First-principles data

Crystal & Space group & System & Functional & Remark & Result \\
\hline
La$_{3}$IrIn & P2$_{1}$/m, No. 11 & 193Ir Mössbauer parameters & r2SCAN & - & ΔE$_{Q}$(Ir) -6.30 mm/s; principal EFG component V$_{zz}$ at the Ir site -40.7 ×10²¹ V/m²; asymmetry parameter η of the Ir EFG tensor 0.14 \\
K$_{2}$NaIrO$_{4}$ & I$\bar{4}$, No. 82 & 193Ir Mössbauer parameters & r2SCAN & - & ΔE$_{Q}$(Ir) 3.37 mm/s; principal EFG component V$_{zz}$ at the Ir site 21.8 ×10²¹ V/m²; asymmetry parameter η of the Ir EFG tensor 0.00 \\
K3MgIr2O9 & P63/mmc & 193Ir Mössbauer spectrum & r2SCAN & - & ΔE$_{Q}$(Ir) -2.29 mm/s; principal EFG component V$_{zz}$ at the Ir site -14.8 ×10²¹ V/m²; asymmetry parameter η of the Ir EFG tensor 0.15 \\
Bi$_{2}$O$_{2}$Se(103) (I4/mmm)/Cs$_{2}$HgO$_{2}$(101) (I4/mmm) heterointerface & - & - & r²SCAN+rVV10 with HSE06 band edges & - & CBO (Bi$_{2}$O$_{2}$Se relative to Cs$_{2}$HgO$_{2}$) -0.94 eV \\
Ga$_{2}$AlSb$_{3}$ & I$\bar{4}$m2, No. 119 & - & r²SCAN with spin–orbit coupling & The undoped crystal's own electrons and holes change the coefficient by 10 μV/K or more up to 10¹⁹ per cm³ at 900 K, and the second set's often at heavier doping and lower temperature too. Those values hang on the gap, and on giving electrons and holes the same relaxation time. r2SCAN usually makes a gap too narrow. HSE06 gives these bands a gap of 0.96 eV & σ/τ (undoped, 300 K) 3.6e-06 ×10¹⁸ per Ω m s \\
Ti$_{2}$VCl$_{6}$ & C2/m, No. 12 & - & r²SCAN+U+rVV10 & - & AFM–PM transition temperature T$_{N}$ 54 K \\
AuPuI$_{6}$ & P$\bar{1}$, No. 2 & - & r²SCAN+rVV10 shifted to the HSE06 gap & - & α at 589 nm (direct transitions only) 18 per μm \\
YPtP & P$\bar{6}$m2, No. 187 & - & r2SCAN & - & energy of the lowest-lying plasmon 15.87 eV; width of the hyperbolic region 0.00 eV \\
TaO$_{2}$ & I4$_{1}$/a, No. 88 & - & r²SCAN with spin–orbit coupling & The undoped crystal's own electrons and holes change the coefficient by 10 μV/K or more up to 10¹⁹ per cm³ at 600 K and up to 10²⁰ at 900 K, and the second set's often at heavier doping and lower temperature too. Those values, of which some even have their sign reversed, hang on the gap, and on giving electrons and holes the same relaxation time. r2SCAN usually makes a gap too narrow. HSE06 gives these bands a gap of 1.32 eV; The holes are so heavy that they may hop rather than move in bands, which the calculation assumes & Seebeck coefficient at zero doping and T = 300 K -433 uV/K \\
ordered GeTe$_{0.8}$Se$_{0.2}$ & C2/m, No. 12 & holes in the valence band & r²SCAN with spin–orbit coupling & The undoped crystal's own electrons and holes change the coefficient by 10 μV/K or more up to 10¹⁸ per cm³ at 300 K, up to 10¹⁹ at 600 K and up to 10²⁰ at 900 K, and the second set's often at heavier doping and lower temperature too. Those values hang on the gap, and on giving electrons and holes the same relaxation time. r2SCAN usually makes a gap too narrow. HSE06 gives these bands a gap of 0.27 eV & thermopower at 900 K for a doping level of 1e+18 cm⁻³ 44 uV/K; thermopower at 900 K for a doping level of 1e+19 cm⁻³ 76 uV/K \\
ordered AlSb$_{0.5}$As$_{0.5}$ & I$\bar{4}$2d, No. 122 & antimony-on-aluminum antisite & DD-RSH-CAM & - & charge-state transition level (+1/0) referenced to the VBM 1.08 eV; charge-state transition level (+1/0) under the CBM 0.83 eV \\
V$_{3}$MnFe$_{2}$ & Cmmm, No. 65 & - & r²SCAN with spin–orbit coupling & - & μ$_{orb}$ of Mn (spins ∥ c) 0.012 μB; orbital magnetic moment of manganese with spins along the b axis 0.012 μB \\
KAuO2 & Cmcm & 197Au Mössbauer spectrum & r2SCAN & - & ΔE$_{Q}$(Au) -1.35 mm/s; principal EFG component V$_{zz}$ at the Au site -12.1 ×10²¹ V/m²; asymmetry parameter η of the Au EFG tensor 0.54 \\
ZnInGaO4 & R3m & In on Zn's site, in the growth that favours it most & r²SCAN with HSE06 band edges & further charges may be stable & formation energy (charge 0, Fermi level at VBM) 0.23 eV \\
amorphous Ti0.9Sn0.1O2 on 3C-SiC & - & - & r2SCAN & a learned potential made the glass; this method failed its lab check & density of the insulating layer 3.567 g cm⁻³; insulator ε$_{∞}$ 4.517 \\
ordered PbZr$_{0.75}$Ti$_{0.25}$O$_{3}$ & P1, No. 1 & aluminum at the titanium position, at the chemical potential limit most favorable to the defect & r²SCAN with HSE06 band edges & - & formation energy with the Fermi level at midgap 0.08 eV \\
Rb3Cu2VCl9 & P-3m1 & - & HSE06 & - & largest magnitude of the magnetisation integrated over one V-centred atomic sphere 1.86 μB; largest magnitude of the magnetisation integrated over one Cu-centred atomic sphere 0.35 μB; largest magnitude of the magnetisation integrated over one Cl-centred atomic sphere 0.13 μB \\
Rb2CuAuBr2Cl4 & I4/mmm & 197Au Mössbauer spectrum & r²SCAN+rVV10 & - & ΔE$_{Q}$(Au) -0.09 mm/s; principal EFG component V$_{zz}$ at the Au site -0.82 ×10²¹ V/m²; asymmetry parameter η of the Au EFG tensor 0.00 \\
Cu2MgSiTe4 & I-42m & neutral Si vacancy, Si-rich & r²SCAN+rVV10 & ends as Cu on Si's site, 4.2 Å from a vacancy of Cu & Δμ$_{tot}$ 0.0 μB \\
K$_{2}$AlF$_{5}$·H$_{2}$O & Cmcm, No. 63 & silicon at the aluminum position, at the chemical potential limit most favorable to the defect & r²SCAN with HSE06 band edges & - & formation energy with the Fermi level at midgap 1.28 eV \\
Ce$_{2}$PH$_{2}$Cl & P$\bar{3}$m1, No. 164 & - & r2SCAN & - & total magnetic moment per atom 0.00 μ_B/atom \\
Ti$_{3}$Pd$_{2}$Cu & Cmmm, No. 65 & - & r2SCAN & - & θ$_{CW}$ 231 K \\
FeP$_{4}$O$_{12}$ & P2$_{1}$, No. 4 & - & r²SCAN+U shifted to the HSE06 gap & - & α at 589 nm (direct transitions only) 5.6 per μm \\
Mg$_{3}$BN$_{3}$ & P6$_{3}$/mmc, No. 194 & - & r²SCAN with spin–orbit coupling & - & relaxation-time-normalized electrical conductivity of the undoped crystal parallel to the a axis at 900 K 0.00017 ×10¹⁸ per Ω m s; intrinsic c-axis conductivity per unit relaxation time (σ$_{c}$/τ) at T = 900 K 8.4e-05 ×10¹⁸ per Ω m s \\
SrWN$_{3}$ & P1, No. 1 & - & r2SCAN & - & one-dimensional rms displacement of Sr atoms at 0 K 0.040 Å; one-dimensional rms displacement of W atoms at 0 K 0.027 Å; one-dimensional rms displacement of N atoms at 0 K 0.056 Å \\
Ba3Bi2Te2S4 & R-3m & - & r²SCAN with spin–orbit coupling & The undoped crystal's own electrons and holes change the coefficient by 10 μV/K or more up to 10¹⁸ per cm³ at 300 K, up to 10¹⁹ at 600 K and up to 10²⁰ at 900 K, and the second set's often at heavier doping and lower temperature too. Those values, of which some even have their sign reversed, hang on the gap, and on giving electrons and holes the same relaxation time. r2SCAN usually makes a gap too narrow. HSE06 gives these bands a gap of 0.33 eV & intrinsic Seebeck coefficient along the c axis at room temperature -267 uV/K; intrinsic Seebeck coefficient along the c axis at 600 K -140 uV/K; intrinsic Seebeck coefficient along the c axis at 900 K -89 uV/K \\
GeAsSe(001) (Pnna)/Ca$_{3}$BiN(100) (Pm$\bar{3}$m) heterointerface & - & - & r²SCAN+rVV10 with HSE06 band edges & this method missed its lab check & CBO (GeAsSe relative to Ca$_{3}$BiN) -0.12 eV \\
MgHf$_{2}$O$_{5}$ & Cmcm, No. 63 & oxygen vacancy, at (0, 0.05, 0.11), Wyckoff 8f, defect E$_{form}$ minimized over allowed chemical potentials & r²SCAN with HSE06 band edges & further charges may be stable & formation energy with the Fermi level at midgap -0.03 eV \\
A15 Zr$_{3}$Sn & - & neutral tin vacancy, tin-rich environment & r2SCAN & ends as Zr on Sn's site beside a vacancy of Zr & E$_{form}$ 3.64 eV \\
Bi$_{3}$(TeO$_{6}$)(BO$_{3}$) & P6$_{3}$, No. 173 & - & r2SCAN & - & one-dimensional rms displacement of Bi atoms at 0 K 0.032 Å; one-dimensional rms displacement of B atoms at 0 K 0.054 Å; one-dimensional rms displacement of Te atoms at 0 K 0.030 Å; one-dimensional rms displacement of O atoms at 0 K 0.060 Å \\
NiPd$_{7}$ & Fm$\bar{3}$m, No. 225 & - & r2SCAN & - & minimum Ni–Pd interatomic distance 2.74 Å; first-neighbor distance r(Pd–Pd) 2.74 Å \\
HgV$_{2}$(P$_{2}$O$_{7}$)$_{2}$ & P$\bar{1}$, No. 2 & - & r²SCAN+U & - & principal EFG component V$_{zz}$ at the Hg site -47.3 ×10²¹ V/m²; asymmetry parameter η of the Hg EFG tensor 0.45; Hg NQCC (absolute value) 442 MHz; maximum mercury nuclear quadrupole resonance (NQR) frequency 228 MHz \\